Computed values

## Hf5Ti3C2N4 (space group P1)
HSE06 results
remark: doubtful: it includes the strain energy of another functional's geometry
formation energy: -1.31 eV atom⁻¹

## Bi2 In2 S3 Te3 (space group No. 6)
rVV10 results
formation energy: -0.36 eV atom⁻¹

## Sr-Ca-Zn-Sn compound SrCaZn2Sn2 (space group No. 156)
r2SCAN results
remark: doubtful: it relaxed to a cell whose proportions differ from the given one's by over 8%
formation energy: -0.59 eV atom⁻¹

## At1 Tl1 (space group No. 225)
PET-MAD-S 1.6 (machine-learned potential) results
formation energy: -0.76 eV atom⁻¹

## Pt2B (space group P63/mmc)
PBEsol results
formation energy: -0.20 eV atom⁻¹

## full-Heusler YPd2Sn
r2SCAN+SOC results
formation energy: -0.89 eV atom⁻¹

## La2FeAlO6 (lanthanum iron aluminum oxide) (space group No. 87)
r2SCAN results
remark: not the ground state
formation energy: -3.18 eV atom⁻¹

## HfCoSi (hafnium cobalt silicide) (space group No. 62)
TPSS results
remark: doubtful: it includes the strain energy of another functional's geometry
formation energy: -0.89 eV atom⁻¹

## Ca4Ir4Ru3Au (space group P2/m)
LDA results
remark: doubtful: it includes the strain energy of another functional's geometry
formation energy: -0.27 eV atom⁻¹

## MoVS4 (space group Cm)
HSE06+D3(BJ) results
remark: doubtful: it includes the strain energy of another functional's geometry
formation energy: -1.03 eV atom⁻¹

## Al1 Ga1 Ge4 Sb2 (space group No. 82)
PET-OMat-S (machine-learned potential) results
formation energy: 0.03 eV atom⁻¹

## Sr-In compound SrIn5 (space group No. 65)
MACE-MPA-0 (machine-learned potential) results
formation energy: -0.21 eV atom⁻¹

## La-Cu-Al-In compound La3Cu4Al2In2 (space group No. 42)
PBEsol results
formation energy: -0.31 eV atom⁻¹

## Mn-Ni-Ga compound MnNi2Ga3 (space group No. 123)
HSE06 results
remark: doubtful: it includes the strain energy of another functional's geometry
formation energy: -0.32 eV atom⁻¹

## Ag-Au-Pd-Sn compound AgAuPdSn (space group No. 216)
HSE06 results
remark: doubtful: it includes the strain energy of another functional's geometry
formation energy: -0.29 eV atom⁻¹

## Na5AuBr4 (sodium gold bromide) (space group No. 12)
r2SCAN results
formation energy: -1.54 eV atom⁻¹

## KCN6O2 (space group P-1)
HSE06 results
remark: doubtful
formation energy: 0.05 eV atom⁻¹

## Mg-La compound Mg8La (space group No. 139)
LDA results
remark: doubtful: it includes the strain energy of another functional's geometry
formation energy: -0.02 eV atom⁻¹

## Zn2SnS4 (space group P-42m)
r2SCAN results
formation energy: -0.73 eV atom⁻¹

## Au-Al compound Au2Al (space group No. 36)
SevenNet-l3i5 (machine-learned potential) results
formation energy: -0.35 eV atom⁻¹
lab value: Au2Al (phase not stated): formation enthalpy = -25 kcal/mol, or -0.361 eV/atom (298 K)

## GdNbO4 (gadolinium niobium oxide) (space group No. 13)
r2SCAN results
formation energy: -3.41 eV atom⁻¹

## Ge2N2S (space group Cmc21)
PBEsol results
formation energy: -0.21 eV atom⁻¹

## As1 Cu1 In2 Te2 (space group No. 119)
r2SCAN results
formation energy: -0.38 eV atom⁻¹

## BiTeS (space group C2/m)
PBEsol+D3 results
remark: doubtful: it includes the strain energy of another functional's geometry
formation energy: -0.30 eV atom⁻¹